Computed values

Within r²SCANh, MgHg$_{7}$Zn$_{24}$S$_{32}$ (space group #8) is found to have a magnetization M of 0.00 μ_B/atom.

Sr$_{2}$Cu$_{5}$Al$_{5}$ (space group #38) was studied in DFT-r2SCAN, where its incompressibility equals 75 GPa.

Within r²SCAN+rVV10, As$_{2}$Se$_{2}$S(201) (space group #12) is found to have a surface energy σ of 0.20 J m-2.

V$_{20}$FeSi$_{4}$C$_{7}$(010) (space group #35) was studied in DFT-r2SCAN, where its surface energy σ equals 2.82 J m-2.

LiNiMnO$_{4}$ (space group #74) was studied in DFT-HSE06, where its ΔE$_{f}$ equals -1.64 eV per atom.

MgIn$_{2}$GeN$_{4}$ (space group #121) was studied in evGW0, where its calculated VBM–CBM gap equals 2.19 eV.

Within DFT-r2SCAN, the (101) facet of RuSe$_{2}$ (ruthenium diselenide) (space group #58) is found to have an ionization energy of 4.87 eV.

Within HSE06 with spin-orbit coupling where it matters, averaged at 300 K, Cu$_{2}$In$_{2}$SeS$_{3}$ (space group #5) (carriers: holes) is found to have an average effective mass of holes with the HSE06 hybrid functional of 0.89 m_e.

Within DFT-HSE06, InAlSe$_{2}$ (space group #140) is found to have a calculated VBM–CBM gap of 0.20 eV.

Within r²SCAN+U, with Pr³⁺ and U = 5 eV, BaPr$_{2}$PdO$_{5}$ (space group #127) (U: 5, valence: 3) is found to have a band gap calculated using r²SCAN+U with explicit 4f electrons of 2.63 eV.

Within DFT-PBEsol, Mo$_{2}$Co$_{3}$Si Laves phase is found to have a mean atomic volume of 11.7 Å³/atom.

Ta$_{8}$Ir(211) (space group #139) was studied in DFT-r2SCAN, where its workfunction equals 4.13 eV.

Within DFT-r2SCAN, TmFe2B2 (space group I4/mmm) (remark: 4f moments left out) is found to have a magnetization M of 0.65 μ_B/atom.

Y$_{2}$Cd (space group #194) was studied in DFT-r2SCAN, where its ΔE$_{f}$ equals -0.25 eV per atom.

CaRhSb (space group #62) was studied in r²SCAN+rVV10, where its magnetization M equals 0.00 μ_B/atom.

Within DFT-r2SCAN, Sm$_{2}$Rh$_{3}$Zn(12-32) (space group #166) is found to have a surface energy σ of 1.56 J m-2.

Within r²SCANh, CaS (calcium sulfide) (space group #216) is found to have a magnetization M of 0.00 μ_B/atom.

Sb$_{2}$TeS$_{6}$(401) (space group #12) was studied in r²SCAN+D4 (remark: perhaps lowered by a distortion), where its surface energy σ equals 0.26 J m-2.

Within DFT-r2SCAN, CdZnGe$_{2}$Sb$_{4}$(100) (space group #82) is found to have an ionization energy of 4.67 eV.

The (10-14) surface of Sc17SnB36 (space group R-3m) was studied in DFT-r2SCAN, where its surface energy σ equals 2.83 J m-2.

Within r²SCAN+rVV10, the (211) surface of Cs2Pb2Te3 (space group I213) (remark: may be polar) is found to have a surface energy σ of 0.25 J m-2.

NaMgP (space group #129) was studied in DFT-HSE06, where its calculated VBM–CBM gap equals 2.47 eV.

Within DFT-HSE06, Ba(O2)2 (space group C2/c) is found to have a calculated VBM–CBM gap of 0.22 eV.

Ag2CuFeO4 (space group P2/m) was studied in r²SCAN+U, where its incompressibility equals 148 GPa.

Hg$_{8}$Cd$_{7}$NiO$_{16}$(010) (space group #12) was studied in DFT-r2SCAN, where its surface energy σ equals 0.54 J m-2.

Cl on the S site in Bi$_{3}$O$_{2}$S$_{3}$ (space group #139) was studied in the study of a defect (r²SCAN+rVV10, against HSE06's band edges), where its ΔH$_{f}$ of the defect at E$_{F}$ = E$_{VBM}$ + E$_{g}$/2 in its most favorable growth limit equals 0.17 eV.

Within DFT-r2SCAN, Ti$_{2}$TaO$_{6}$ (space group #162) is found to have an incompressibility of 242 GPa.

Na$_{2}$MgGeO$_{4}$ (space group #7) was studied in DFT-r2SCAN, where its mean atomic volume equals 13.3 Å³/atom.

Within r²SCAN+U, LaMoO4 (space group C2/c) (remark: without LO-TO splitting) is found to have an ω$_{max}$(Γ) of 786 cm⁻¹.

Within DFT-r2SCAN, the (112) surface of WAl3 (space group I4/mmm) is found to have a surface energy σ of 0.96 J m-2.

Within r²SCAN+rVV10, TiGe (space group #63) is found to have a weighted surface energy of the Wulff shape of 1.40 J m-2, a percentage of total facet area from the dominant form in the equilibrium morphology of 76 %, a Wulff shape flatness of 1.009, a Wulff shape elongation of 1.16, an ECS sphericity of 0.87 and an E$_{form}$ (5 nm NP) of -0.463 eV per atom.

P on S's site in KNaS2 (space group P-62m) was studied in the study of a defect (r²SCAN+rVV10, against HSE06's band edges), where its ΔH$_{f}$ of the defect at E$_{F}$ = E$_{VBM}$ + E$_{g}$/2 in its most favorable growth limit equals 2.94 eV.